Calculated properties

YScS$_{2}$ (space group R$\bar{3}$m) / isotropic Eliashberg theory in r2SCAN / isotropic Eliashberg T$_{c}$ 6.1 K
La2N (space group R-3m) / isotropic Eliashberg theory in PBEsol / isotropic Eliashberg T$_{c}$ 1.2 K
K$_{2}$Hg$_{7}$ (space group P$\bar{3}$m1) / isotropic Eliashberg theory in PBEsol / isotropic Eliashberg T$_{c}$ 1.2 K
ordered LiGe$_{0.5}$Si$_{0.5}$ (space group P4/mmm) / isotropic Eliashberg theory in PBEsol / isotropic Eliashberg T$_{c}$ 3.8 K